Computed values

ZrNb2Al5 (I4/mmm) by DFT (r2SCAN) → Re(ε) at 633 nm 4.5, imaginary part of the relative permittivity at 633 nm 24
rock-salt ZrC by DFT (r2SCAN) → Re(ε) at 633 nm 3.7, imaginary part of the relative permittivity at 633 nm 15
Sc₂IrSi (P2₁/m) by DFT (r2SCAN) → Re(ε) at 633 nm 2.7, imaginary part of the relative permittivity at 633 nm 19
Ti₂MoFe₅B₂ (P4/mbm) by DFT (r2SCAN) → Re(ε) at 633 nm 19, imaginary part of the relative permittivity at 633 nm 44
Sc₆SbP₂Se₃ (C2/m) by DFT (r2SCAN) → Re(ε) at 633 nm 5.1, imaginary part of the relative permittivity at 633 nm 7.0
Ni₁₂AlAs₃ (P4/mmm) by DFT (r2SCAN) → Re(ε) at 633 nm -15, imaginary part of the relative permittivity at 633 nm 27
RhPt₂Zn₆ (C2/m) by DFT (r2SCAN) → Re(ε) at 633 nm -7.7, imaginary part of the relative permittivity at 633 nm 17
CsIn2Bi2 (I4/mmm) by r2SCAN+rVV10 → Re(ε) at 633 nm 7.5, imaginary part of the relative permittivity at 633 nm 17